Computed values

Calculations on a bilayer of GaSe-type GaInS2 (S-In-Ga-S from the bottom) on GaSe with its upper layer shifted 5/6 of the cell's long diagonal from AbbA AccA stacking (sites lettered from the bottom, anions in capitals, strained to a common lattice, AbbA BaaB is at 1/3) with r²SCAN+rVV10 (remark: not checked against measurements) yield an E − E(AbbA BaaB) of 43.99 meV per unit cell, a vertical separation between the closest atomic planes of neighboring layers of 3.562 Å and a potential step ΔV (upper minus lower vacuum) of 337.3 mV.